DFT results

TASK gives interstitial H near the nitrided SiO2/4H-SiC(11-20) interface (distance to interface 1 = 1.4 Å, in a-SiO2, CN(N) = 1 at q = +1, CN(Si) = 1 at q = -1) (remark: one site in one model; its depth differs with its charge; the same calculation in HSE06 missed its lab check) a thermodynamic transition level ε(+1/-1) relative to the 4H-SiC valence band maximum of 2.30 eV.